Compound; Symmetry; Case; Functional; Remark; Result; measured
rhombohedral Al4C3; R-3m; -; HSE06; -; computed E_g^dir 2.88 eV; -
monoclinic CdKB3O6; C2/c, #15; -; r2SCAN; -; formation enthalpy -2.3 eV per atom; -
B2 ThTe; -; (211) face; r2SCAN+rVV10; -; surface energy σ 1.2 J/m²; -
Na2Zn11Mo12O48; P1; -; r2SCAN+U; -; computed E_g^SOC 3.76 eV; -
orthorhombic InCa2N; Cmcm, #63; (001) face; RPBE; on (001), next to Ca and In; RPBE dissociative adsorption energy of N2 (adjacent fragments) 1.71 eV; -
beta-Nb2C; P-31m; (10-10) surface; r2SCAN; -; surface energy σ 3.1 J/m²; -
monoclinic Ni3O5H4; C2/m, #12; -; r2SCAN+U, with faces that a learned potential relaxed and DFT didn't; -; E_form of a 5 nm particle from MLFF-relaxed slabs not re-relaxed in DFT -1.084 eV per atom; -
tetragonal AlCuEr2; P4/mmm, #123; (110) face; r2SCAN; -; NH3 adsorption energy ΔE_ads in the molecular state from r2SCAN -1.06 eV; -
hexagonal GaAuBa; P63/mmc, #194; -; LDA; -; net magnetic moment μ 0.0 μ_B/atom; -
β-Ta; P42/mnm; (301) surface; r2SCAN; -; work function φ 3.9 eV; Ta (phase not stated): work function 4.1 eV (value at 0 K)
monoclinic Ti3GeO8; P2/m, #10; -; HSEsol; -; average volume per atom 10 Å3/atom; -
α-MoTe2; -; -; G0W0@r2SCAN (with r2SCAN's spin-orbit coupling added); -; "computed lowest direct energy gap at the G0W0 level including spin–orbit interaction 1.21 eV; computed E_g,dir − E_g (G0W0+SOC) 0.16 eV"; -
normal spinel SnMg2O4; -; -; HSE06; -; formation enthalpy -2.3 eV per atom; -
trigonal CrAl7Ag8O16; P-3m1, #164; -; r2SCANh; -; formation enthalpy -2.1 eV per atom; -
tetragonal In2CdGeAs4; I-4, #82; -; r2SCAN; -; formation enthalpy -0.2 eV per atom; -
monoclinic Zn16Ag8B8O31Te; Cm, #8; -; r2SCANh; -; formation enthalpy -1.6 eV per atom; -
orthorhombic In2Ba2O5; Ima2, #46; -; HSE06; -; formation enthalpy -2.1 eV per atom; -
orthorhombic Y2CaS4; Pnma, #62; -; r2SCAN; -; r2SCAN high-frequency relative permittivity 5.63; -
Cu2GeO3; Cc; In on Ge's site; the study of a defect (r2SCAN, against HSE06's band edges); -; defect formation enthalpy at mid-gap E_F under the growth conditions most favourable to the defect 0.67 eV; -
orthorhombic ReNb; Cmmm, #65; (001) face; r2SCAN; -; surface energy σ 3.1 J/m²; -
monoclinic AlNa3Te3; P21/c, #14; -; the study of doping limits (r2SCAN+rVV10, against HSE06's band edges); -; "n-type Fermi-level limit below E_C 0.66 eV; p-type doping limit relative to the valence band maximum 0.61 eV; larger of the n-type and p-type doping limits 0.66 eV"; -
rhombohedral BiLaO3; R3c, #161; -; r2SCAN+rVV10; -; "degree of flatness of the equilibrium particle shape 1; Wulff-shape surface energy Σγ_hkl A_hkl/ΣA_hkl 0.839 J/m²"; -
cubic MgCsF3; Pm-3m, #221; -; r2SCAN+U, scaled to measurement; -; Mn²⁺ emission energy (r2SCAN+U) 2.25 eV; -
orthorhombic Nb2N3; Pnma, #62; isolated Pt solute atom; r2SCAN; -; "heat of solution of platinum on the niobium sublattice 3.41 eV; enthalpy of solution of Pt substituting for Nb at the solubility limit 3.54 eV; misfit volume of substitutional platinum on the niobium sublattice 4.0 Å^3"; -